Calculated properties

Within PBEsol ΔSCF on r2SCAN+rVV10 geometries, a surface Ru atom (bonded to 9 Ru, and to S of the adsorbate; 0.1 Å above the adsorbate-free surface's top heavy atom; one of 2 alike) beside intact adsorbed EtSH on clean Ru(0001) (coverage 0.99 per nm²) (remark: its lab check passed, but had no case like this; at best metastable, as a reacted form is lower) is found to have a core-level Ru 3d5/2 binding energy (from the Fermi level, calibrated to one measured line) of 279.77 eV and a core-level Ru 3d5/2 binding-energy shift (relative to the substrate's own line) of -0.22 eV.